Computed values

With r²SCAN, we obtain for Mn_Ta in orthorhombic tantalum(V) nitride (8f Wyckoff site, 6 N neighbours, mean distance 2.09 Å) a shortest Mn–N bond length, q = +1 of 1.62 angstrom, a distance of the Mn atom from the lattice site, charge +1 of 0.19 angstrom, a shortest Mn–N bond length, q = -2 of 1.94 angstrom and a distance of the Mn atom from the lattice site, charge -2 of 0.17 angstrom.
With r²SCAN, we obtain for Mn_In in ordered In0.125Al0.875N in Cm (ordered alloy) a shortest Mn–N bond length, q = +2 of 1.81 angstrom, a distance of the Mn atom from the lattice site, charge +2 of 0.03 angstrom, a shortest Mn–N bond length, q = +1 of 1.88 angstrom, a distance of the Mn atom from the lattice site, charge +1 of 0.04 angstrom, a shortest Mn–N bond length, q = 0 of 1.94 angstrom and a distance of the Mn atom from the lattice site, charge 0 of 0.02 angstrom.